Computed values

When GaAs (space group Fm-3m) (on the lattice of InAs) is calculated with GFN1-xTB (tight binding), the aggregate compressional wave velocity VP is 3.995 km s⁻¹, the S-wave velocity of the polycrystalline material is 1.852 km s⁻¹ and the Debye temperature from elastic constants is 230.7 K. When unstrained GaAs (F-43m) is measured, the longitudinal speed of sound is 5.24 km/s, the transverse speed of sound is 3.35 km/s (300 K) and the Debye temperature is 362 K (273.2 K, calorimetric).
When In2GeHfO7 (space group Cm) is calculated with DFT (PBE), the D_calc is 6.154 g/cm^3, the average nearest-neighbor distance ⟨dNN⟩ is 1.904 Å, the b-axis length is 9.063 Å, the c-axis lattice parameter is 5.340 Å, the lattice parameter β (conventional cell) is 101.5 degrees and the average Hf-site bond length (4 nearest neighbors) is 1.975 Å.